Si on Hf's site near the interface of monoclinic HfO2(001) on amorphous SiO2, site 0.4 Å inside monoclinic HfO2, counted from interface 2, coordinated to 7 O by HSE06 (remark: one site in one model; a metastable level; includes a wider rearrangement of the stack; this method missed its lab check; includes rebonding) -> vertical level above valence band of monoclinic HfO2 (charge +1 to 0) 2.56 eV, relaxation energy after the vertical transition (charge +1 to 0) 1.58 eV, mass-weighted displacement ΔQ between the charge states (+1/0) 9.6 amu^½ Å